Simulation summary

We ran PBE0-D3(BJ) on r2SCAN+rVV10 geometries on one CO molecule in amorphous silicon oxycarbide with 9% C and no H (modelled as Si42C10O64) (remark: not checked against measurements; the glass is a bond-switching model; for the intact gas, which may also react with the glass) and found that its solution energy at the most stable site (relative to the free gas, negative if bound, median of 5 cells) is -0.35 eV.

When an Al self-interstitial in orthorhombic HfAl in Cmcm is calculated with RPBE + dilute-defect thermodynamics (remark: not checked against measurements), the E_f,eff (low T, stoichiometric composition) is 3.07 eV.

When gaseous acnac (name: the neutral radical of the 4-methylamino-3-penten-2-onato ligand) is calculated with ωB97X-D3(BJ), the net atomic charge of oxygen in the Hirshfeld scheme is -0.25 e, the minimum Hirshfeld spin population of an individual CH3 moiety is -0.02, the max. Hirshfeld spin population per CH3 group is 0.06, the spin population (Hirshfeld) of the nitrogen atom is 0.34, the lowest Hirshfeld spin population on one C atom that bears no H is -0.06 and the highest Hirshfeld spin population on one C atom that bears no H is 0.02.

We ran HSE06 on r2SCAN geometries on an In atom (bonded to 5 O; 3.57 Å from the defect) at an O vacancy holding one H (charge +1; as H on metal; the missing O was bonded to 3 In and 1 Ga; nearest metals Ga at 1.9 Å, In at 2.2 Å, In at 2.4 Å, In at 2.5 Å and Ga at 3.4 Å) in amorphous In-Ga-Zn oxide (In:Ga:Zn = 2:1:2) (remark: such values missed their lab check, which had only other elements; a learned potential made the glass) and found that its ¹¹⁵In NQCC (C_Q) is -194 MHz.

When ligand loss from Mo((CH3)3CN)2* to give Mo((CH3)3CN)* and (CH3)3CN* on Mo(111) is calculated with RPBE//rev-vdW-DF2 (remark: this method puts whole depositions too far uphill), the ΔE_rxn (species adsorbed separately) is 0.74 eV.

When an O atom (bonded to 1 Ga and 2 Zn; to 1 Ga and 3 Zn without the defect; 3.32 Å from the defect) at interstitial H (charge +1; as a hydroxyl; nearest metals In at 2.5 Å, Zn at 2.6 Å, In at 2.6 Å, Zn at 2.7 Å and Ga at 2.9 Å) in low-density amorphous structure of InGaZnO4 at 5.53 grams per cubic centimetre is calculated with LAK on r2SCAN geometries (remark: such values missed their lab check; a learned potential made the glass; includes a lasting rearrangement of the glass), the ¹⁷O C_Q is 4.04 MHz.

We ran TASK on r2SCAN+rVV10 geometries on V-doped 2H-MoSe2 (P63/mmc) with 3.12% of Mo sites substituted (5.0×10²⁰ cm⁻³) (bulk layered compound, periodic impurities in the neutral charge state, lattice vectors from r2SCAN+rVV10 before doping, SOC off) (remark: not checked against measurements) and found that its free holes per dopant is 1.

When methoxo(methyl)bis(methylcyclopentadienyl)hafnium adsorbed on a full inhibitor layer of (dimethylamino)trimethylsilane (bound by SiMe3(NMe2) + H* → SiC3H9* + C2H7N; 2.8 per nm²), less one molecule per cell, on a-SiO2 with an OH site density of 4.1 sites/nm² (lateral cell area 1.45 nm², under 10 Pa of gas) is calculated with transition-state theory on rev-vdW-DF2//r2SCAN+rVV10 (remark: not checked against measurements; one patch of a glass that a learned potential made; the slab has a lower form; with estimated vibrations), the log10 of the equilibrium fractional coverage of the molecular (non-dissociated) precursor state at 250 °C, ignoring its reactions is -7.5.